monoclinic CaCuLaTe3(010) slab (P21/m), d_slab = 8.6 Å
functional: LDA+U
remark: doubtful: it includes the strain energy of another functional's geometry
surface energy γ: 0.64 J/m^2